Simulation summary

- Ba₄NaO₁₂Ta₃ (Im3̄m): r2SCAN+rVV10 energy of formation -3.2 eV per atom
- Hf5TaC6 (C2/m): PBEsol energy of formation -1.0 eV per atom
- InO₄W (C2/m): r2SCAN energy of formation -2.1 eV per atom
- AgF₂ (Pbcn): PET-MAD-S 1.6 (machine-learned potential) energy of formation -1.3 eV per atom [experiment: AgF2 (Pbca): formation enthalpy -354 kJ/mol (298.15 K)]
- Ru₆TaTi₅ (Immm): r2SCAN energy of formation -0.8 eV per atom
- Cs2Li3Br5 (C2/m): r2SCAN energy of formation -2.0 eV per atom
- CaTl₃ (Pm3̄m): rMS-RPBEl (remark: doubtful: it includes the strain energy of another functional's geometry) energy of formation -0.3 eV per atom
- MgP2 (Pna21): MACE-MPA-0 (machine-learned potential) energy of formation -0.4 eV per atom
- Mo₃Se₂Te₆Ti (P3m1): rev-vdW-DF2 energy of formation -0.4 eV per atom
- Mg2CuNiGe2 (Ibam): r2SCAN energy of formation -0.3 eV per atom
- HI₂Rb (I4/mcm): r2SCAN-L energy of formation -1.0 eV per atom
- In₂Lu₆OS₁₁ (P1): MACE-MPA-0 (machine-learned potential) energy of formation -1.7 eV per atom
- Al₃Cu₂Hf₂NiSc (Amm2): PBEsol energy of formation -0.5 eV per atom
- Nb2WRuO8 (Cmmm): LDA (remark: doubtful: it includes the strain energy of another functional's geometry) energy of formation -2.5 eV per atom
- NiRh₄ (R3̄m): MACE-MPA-0 (machine-learned potential) energy of formation 0.0 eV per atom
- AgAuIn (I4mm): SevenNet-l3i5 (machine-learned potential) energy of formation -0.1 eV per atom
- CrNbP (P6̄2m): PBEsol energy of formation -0.8 eV per atom
- Bi₄CdGa₄S (R3m): PBEsol energy of formation -0.1 eV per atom
- AgAlFeGaRh₄ (I4̄m2): HSE06 (remark: doubtful: it includes the strain energy of another functional's geometry) energy of formation -0.7 eV per atom
- CsF₆I (R3̄): r2SCAN energy of formation -2.1 eV per atom
- Pd4Pt4Si (Cm): SOGGA energy of formation -0.2 eV per atom
- FeSiU (Pnma): LDA (remark: doubtful: it includes the strain energy of another functional's geometry) energy of formation -0.5 eV per atom
- ordered La₂Ni₃PtSi₀.₅Ge₃.₅ (I4̄2m): HSE06 energy of formation -0.8 eV per atom
- Cd₂Hg₄Se₇Te₅Zn₆ (C2): PBEsol energy of formation -0.4 eV per atom